Compound	Space group	Case	Theory	Remark	ΔE_sub [eV]
Pt2HfS2Se4	P3m1	chlorine substitutional on sulfur (Cl(S)) (next to 3 Hf), sublattice concentration 1/8	HSE06+D3(BJ)	doubtful: it includes the strain energy of another functional's geometry	0.35
Sn3Cu2Au	P-3m1	indium substitutional on tin (In(Sn)) (site 2 of 3), sublattice concentration 1/18	hybrid DFT (HSE06)	-	-0.21
anti-ThCr2Si2-type BiLa2O2	-	selenium substitutional on oxygen (Se(O)), sublattice concentration 1/10	hybrid DFT (HSE06)	-	5.24
CdAs2	I4122	bismuth substitutional on cadmium (Bi(Cd)), sublattice concentration 1/8	MS-PBEl	doubtful: it includes the strain energy of another functional's geometry	1.34
wurtzite MgSe	P63mc	Sb substituting for Se, 1 in 24	DFT (r2SCAN)	-	3.65
AlNiIrZr	F-43m	thallium substitutional on aluminum (Tl(Al)), sublattice concentration 1/8	DFT (PBEsol)	-	1.94
chalcopyrite InCuS2	-	hafnium substitutional on copper (Hf(Cu)), sublattice concentration 1/8	DFT (PBEsol)	-	0.94
SnAlRu3Y	P-6m2	gallium substitutional on aluminum (Ga(Al)), sublattice concentration 1/6	DFT (r2SCAN)	-	0.22
Ga2InTeSe2	P1	phosphorus substitutional on selenium (P(Se)) (site 4 of 4), sublattice concentration 1/12	PBEsol+D3(BJ)	doubtful: it includes the strain energy of another functional's geometry	1.16
ordered AlAs0.5Sb0.5	R-3m	tellurium substitutional on antimony (Te(Sb)), sublattice concentration 1/13	r²SCAN+SOC	doubtful: it includes the strain energy of another functional's geometry	-0.57
Ga4InCu3Y2	C222	tin substitutional on gallium (Sn(Ga)) (site 1 of 3), sublattice concentration 1/12	DFT (PBEsol)	-	0.30
Hg3SSe2	Cm	indium substitutional on mercury (In(Hg)) (next to 1 S and 3 Se), sublattice concentration 1/18	PBEsol+D3(BJ)	doubtful: it includes the strain energy of another functional's geometry	-0.44
Al3Pd	Pnma	tin substitutional on aluminum (Sn(Al)) (9-fold site), sublattice concentration 1/24	SOGGA11	doubtful: it includes the strain energy of another functional's geometry	0.45
AlGa3In4N8	Cmm2	silicon substitutional on indium (Si(In)) (site 3 of 3), sublattice concentration 1/8	hybrid DFT (HSE06)	doubtful: it includes the strain energy of another functional's geometry	-1.49
InGaAlP3	Pm	Pb substituting for Ga (site 1 of 2), 1 in 4	MACE-MPA-0 (machine-learned potential)	-	1.74
Al4In4As5Sb3	Cm	phosphorus substitutional on arsenic (P(As)) (site 3 of 5), sublattice concentration 1/10	DFT (PBEsol)	doubtful: it relaxed to a cell whose proportions differ from the given one's by over 8%	-0.06
WC-type HfS	P-6m2	phosphorus substitutional on sulfur (P(S)), sublattice concentration 1/18	r²SCAN+SOC	doubtful: it includes the strain energy of another functional's geometry	0.57
PdGeS	Pca21	arsenic substitutional on germanium (As(Ge)), sublattice concentration 1/8	DFT (PBEsol)	-	0.36
PtHfSi	Pnma	iridium substitutional on platinum (Ir(Pt)), sublattice concentration 1/8	hybrid DFT (HSE06)	-	0.06
Ti2TaAlC2	P-3m1	N substituting for C (next to 3 Ta and 3 Ti), 1 in 16	PET-MAD-S 1.6 (machine-learned potential)	-	-1.17
Ti3NTe	Cmcm	zirconium substitutional on titanium (Zr(Ti)) (site 2 of 2), sublattice concentration 1/18	DFT (PBEsol)	-	0.08
Pd3Ti2	C2/m	aluminum substitutional on palladium (Al(Pd)) (next to 7 Pd and 5 Ti), sublattice concentration 1/18	DFT (r2SCAN)	-	0.10
ordered Sn0.25Si0.25Ge0.5	P-4m2	bismuth substitutional on germanium (Bi(Ge)) (next to 4 Si), sublattice concentration 1/16	DFT (r2SCAN)	-	1.19
Sr2HFCl2	P-4m2	bromine substitutional on chlorine (Br(Cl)), sublattice concentration 1/16	optB88-vdW	-	0.51
WSe6ICl6	P-1	phosphorus substitutional on selenium (P(Se)) (site 3 of 3), sublattice concentration 1/12	SOGGA	doubtful: it includes the strain energy of another functional's geometry	0.57
Ba4SbBiO	I4mm	tellurium substitutional on antimony (Te(Sb)), sublattice concentration 1/5	DFT-LDA	doubtful: it includes the strain energy of another functional's geometry	-0.76
Zn3Se2Te	P3m1	chlorine substitutional on selenium (Cl(Se)) (site 1 of 2), sublattice concentration 1/8	hybrid DFT (HSE06)	doubtful: it includes the strain energy of another functional's geometry	1.51
ordered Mg0.25Hg0.75S	P-43m	chlorine substitutional on sulfur (Cl(S)), sublattice concentration 1/32	hybrid DFT (HSE06)	-	-0.05
HfS3	P21/m	cerium substitutional on hafnium (Ce(Hf)), sublattice concentration 1/12	HSE06+D3(BJ)	doubtful: it includes the strain energy of another functional's geometry	-0.33
CuMoTiZr	F-43m	chromium substitutional on titanium (Cr(Ti)), sublattice concentration 1/8	r²SCAN+rVV10	doubtful	1.16
In5S8	I-4m2	aluminum substitutional on indium (Al(In)) (4-fold site), sublattice concentration 1/10	PET-OMAD-S (machine-learned potential)	-	-0.95
ZrSc3	P-6m2	sodium substitutional on zirconium (Na(Zr)), sublattice concentration 1/9	vdW-DF2	doubtful: it includes the strain energy of another functional's geometry	1.14